Computed values

At the PET-OMat-S (machine-learned potential) level, AuCo₆Cu (space group P2/m) (remark: without LO-TO splitting) shows a highest-frequency Γ mode without LO–TO splitting of 277 cm⁻¹.
According to PET-OMat-S (machine-learned potential), Ge₂MnNiY (space group I4̄m2) (remark: without LO-TO splitting) has a highest-frequency Γ mode without LO–TO splitting of 272 cm⁻¹.